[ωB97X-D3(BJ)] transition state of the gas-phase protolysis TaCp(CO)4 + CH3OH → Ta(CH3O)(CO)4 + CpH, singlet pathway: length of the forming H–C bond = 1.30 angstrom, MBO(H···C) for the bond being formed = 0.58
[ωB97X-D3(BJ)] encounter complex in the gas-phase protolytic reaction of Al(C₂H₅)₂(OH) with H₂O yielding Al(C₂H₅)(OH)₂ and C₂H₆, singlet spin state: r(H–C) for the bond made in the reaction = 2.94 angstrom, bond order (Mayer) of the H–C bond formed on going from reactants to products = 0.00
[ωB97X-D3(BJ)] reactant complex of the gas-phase protolysis Pt(CH3)(NH2)2Cp + NH3 → Pt(NH2)3Cp + CH4, singlet spin state: r(H–C) for the bond made in the reaction = 2.77 angstrom, bond order (Mayer) of the H–C bond formed on going from reactants to products = 0.00
[ωB97X-D3(BJ)] transition state of the gas-phase protolysis Pt(CH3)3Cp + HI → Pt(CH3)3I + CpH, singlet pathway: length of the forming H–C bond = 1.28 angstrom, MBO(H···C) for the bond being formed = 0.50
[ωB97X-D3(BJ)] the transition state of the gas-phase protolysis Pt(CH3)2(cod) + CH3CH(CH3)OH → Pt(CH3CH(CH3)O)(CH3)(cod) + CH4, singlet path; cod: 1,5-cyclooctadiene: length of the forming H–C bond = 1.39 angstrom, MBO(H···C) for the bond being formed = 0.49